LDA gives the Ga_Ge defect (next to 1 Si and 3 Sn) in rhombohedral ordered Sn0.25Ge0.375Si0.375 [#160] (doped with 16.7% gallium) a density of states within about 0.4 eV of the Fermi level of 0.123 states/eV per atom.

LAK predicts that YAu4Ag [F-43m] has a density of states within about 0.4 eV of the Fermi level of 0.467 states/eV per atom.

optB88-vdW gives the Fe_Cu defect (next to 2 Ag, 6 Cu and 4 Sn) in monoclinic SnCu2Ag [#11] (doped with 12.5% iron) a density of states within about 0.4 eV of the Fermi level of 0.390 states/eV per atom, a spin polarisation near the Fermi level of -28.77 %, a net spin moment of the cell of 2.238 μB and a largest spin moment on one atom of 2.077 μB.

r2SCAN gives the neutral Vac_Sn defect in bct Sn [#139] (periodic cell with 32 atoms) (remark: doubtful: the k-mesh, or the interpolation on it, may be too coarse) a density of states within about 0.4 eV of the Fermi level of 0.583 states/eV per atom.

AM05 predicts that the S_N defect in hexagonal NbZrN2 [#187] (1/18 substitution) has a density of states within about 0.4 eV of the Fermi level of 0.395 states/eV per atom.

PBEsol gives Ni substituting for Co (site 1 of 2) in MgCo3O4 [P2/m] (1 in 12) a density of states within about 0.4 eV of the Fermi level of 0.701 states/eV per atom, a spin polarisation near the Fermi level of -5.86 %, a net spin moment of the cell of 0.670 μB and a largest spin moment on one atom of 2.347 μB.

SCAN gives the neutral Vac_Mo defect (site 2 of 2) in trigonal ordered MoTaS3.5Se0.5 [#156] (periodic cell with 36 atoms) a density of states within about 0.4 eV of the Fermi level of 0.366 states/eV per atom.

LDA predicts that the Sb_Se defect (site 5 of 5) in monoclinic Pt3SSe5 [#8] (1/15 substitution) has a density of states within about 0.4 eV of the Fermi level of 0.265 states/eV per atom.

LAK predicts that monoclinic ordered Si2.5Ge0.5C2 [#8] has a density of states within about 0.4 eV of the Fermi level of 0.076 states/eV per atom.

PBEsol predicts that the neutral S_Nb defect in orthorhombic NbPS [#71] (periodic cell with 30 atoms) has a density of states within about 0.4 eV of the Fermi level of 0.375 states/eV per atom.

LDA predicts that rhombohedral ReO3 [#166] has a density of states within about 0.4 eV of the Fermi level of 0.215 states/eV per atom.

PBEsol predicts that orthorhombic Zn2Mg [#63] has a density of states within about 0.4 eV of the Fermi level of 0.283 states/eV per atom, a Drude plasma energy (mean over directions) of 7.636 eV and a resistivity times mean free path, ρλ (mean over directions) of 10.22 10⁻¹⁶ Ω m².

LDA predicts that the Pb_Al defect (4-fold site) in trigonal Al2InCaAs [#156] (1/12 substitution) has a density of states within about 0.4 eV of the Fermi level of 0.398 states/eV per atom.

r2SCAN gives the Sn_Al defect (site 3 of 3) in orthorhombic Al6TaTi [#65] (1/24 substitution) a density of states within about 0.4 eV of the Fermi level of 0.273 states/eV per atom.

PBEsol gives the neutral Vac_W defect in trigonal TiWTaN3 [#143] (periodic cell with 36 atoms) a density of states within about 0.4 eV of the Fermi level of 0.236 states/eV per atom.

LDA gives trigonal VHf2N3 [#164] a density of states within about 0.4 eV of the Fermi level of 0.492 states/eV per atom.

PBE gives a neutral H interstitial in TaCu [R-3m] (32-atom cell) a density of states within about 0.4 eV of the Fermi level of 0.713 states/eV per atom.

PBE gives a neutral O interstitial in TaSi4C5 [P3m1] (40-atom cell) (remark: doubtful) a density of states within about 0.4 eV of the Fermi level of 0.143 states/eV per atom.

PBEsol predicts that a (111) slab of pyrite-type PtSb2 (film 3.7 angstroms in thickness) (remark: doubtful: the cells may differ in a second way, such as a distortion that only some of them made, so their differences needn't come from the stated change) has a density of states within about 0.4 eV of the Fermi level of 0.352 states/eV per atom.

PBEsol gives ThCr2Si2-type Rh2BaAs2 [#139] a density of states within about 0.4 eV of the Fermi level of 0.625 states/eV per atom.

PBE gives the I_Te defect in hexagonal VWSe2Te2 [#187] (1/8 substitution) a density of states within about 0.4 eV of the Fermi level of 0.285 states/eV per atom, a spin polarisation near the Fermi level of -40.32 %, a net spin moment of the cell of 3 μB and a largest spin moment on one atom of 1.064 μB.

rev-vdW-DF2 predicts that Hf2SSe2Te [P3m1] (remark: doubtful) has a density of states within about 0.4 eV of the Fermi level of 0.169 states/eV per atom.

r2SCAN gives trigonal Zr2HfCN2 [#156] a density of states within about 0.4 eV of the Fermi level of 0.273 states/eV per atom.

PBE gives dhcp Al [P63/mmc] a density of states within about 0.4 eV of the Fermi level of 0.395 states/eV per atom.